First-principles data

DFT-r2SCAN gives RbEuS$_2$ (space group #166) a density of 4.30 g cm⁻³, an energy above the convex hull of competing phases of 30 meV/atom and an energy of cohesion of 4.05 eV per atom.
DFT-r2SCAN gives CaRu$_2$Se$_5$ (space group #59) a density of 6.04 g cm⁻³, an energy above the convex hull of competing phases of 313 meV/atom, an energy of cohesion of 4.08 eV per atom and a density of states at the Fermi level of 0.39 per eV per atom.
r²SCAN+U predicts that Zn$_5$FeScO$_8$ (space group #160) has a density of 5.27 g cm⁻³ and an energy above the convex hull of competing phases of 15 meV/atom.
r²SCAN+rVV10 predicts that WFeBi$_2$ (space group #156) has a density of 11.06 g cm⁻³, an energy above the convex hull of competing phases of 73 meV/atom, an energy of cohesion of 4.53 eV per atom and a density of states at the Fermi level of 0.35 per eV per atom.
DFT-r2SCAN predicts that LuThO3F (space group R-3m) has a density of 9.63 g cm⁻³, an energy above the convex hull of competing phases of 38 meV/atom and an energy of cohesion of 7.41 eV per atom.
r²SCAN+rVV10 predicts that α-zirconium diantimonide has a density of 7.57 g cm⁻³, an energy of cohesion of 4.52 eV per atom and a density of states at the Fermi level of 0.174 per eV per atom.
DFT-r2SCAN predicts that HfTaFe$_6$ (space group #187) has a density of 10.63 g cm⁻³, an energy above the convex hull of competing phases of 66 meV/atom, an energy of cohesion of 5.35 eV per atom and a density of states at the Fermi level of 0.42 per eV per atom.
In experiments on GeSe2 (layered, α-GeS2 type, P21/c), the density is 4.39 g/cm³. In experiments on GeSe2 (phase not stated), the cohesive energy is 3.14 eV per atom (heats of formation). r²SCAN+rVV10 predicts that germanium(IV) selenide (GeSe$_2$) (space group #12) has a density of 4.72 g cm⁻³ and an energy of cohesion of 3.45 eV per atom.